DFT results

According to r2SCAN meta-GGA, tetragonal beryllium tin phosphide BeSnP2 (space group I-42d, #122) has a maximum longitudinal piezoelectric stress coefficient of 0.05 C/m², a maximum d33 over all directions of 0.4 pC/N, a max. piezo charge constant d (shear mode) of 0.8 pC/N, a magnitude of the piezoelectric charge constant under hydrostatic pressure of 0.0 pC/N, an effective g33 along the optimum direction of 3.8 mV m/N and a largest electromechanical coupling k_t² of 0.0 %.